Computed values

DFT (r2SCAN) run on Ba2Nb5O9 in P4/mmm, (201) surface finished: surface formation energy = 1.5 J/m2